Calculated properties

a substrate-free HfO2 film with a thickness of 2 cation layers, cut parallel to the (111) plane of the polar Pca21 crystal (polar c axis, 1×2 supercell, 1 O²⁻ added to the positive surface and as many removed from the negative surface per 90 Å² cell, surfaces labeled by the as-cut polarization) was studied in HSE06 on r²SCAN+rVV10 geometries (remark: not checked against measurements; the film left that phase as it relaxed, and what it became depends on the search), where its excess energy per surface area (mean of both faces, relative to the crystal) equals 1.050 J/m², its energy relative to the bulk monoclinic (P21/c) phase equals 808.7 meV per cation, its energy change from the bare film (per pair of charges put on the faces, negative if favorable) equals -1.953 eV and its vacuum level at the polarization's positive face minus that at its negative face equals 0.03 eV.

Within r²SCAN on r²SCAN+rVV10 geometries, a substrate-free Hf0.5Zr0.5O2 film with a thickness of 8 cation layers, cut parallel to the (101) plane of the polar Pca21 crystal (polarized along c, alternating planes of hafnium and zirconium, 1 oxygen per 37 Å² of each face exchanged for 2 chlorine apiece) (remark: not checked against measurements; includes the effect of the field from its faces' net charge; it may have no barrier to the lower form; only metastable) is found to have an excess energy per surface area (mean of both faces, relative to the crystal and free HCl and H2O at 0 K) of 0.795 J/m² and an energy relative to the bulk monoclinic (P21/c) phase and free HCl and H2O at 0 K of 283.0 meV per cation.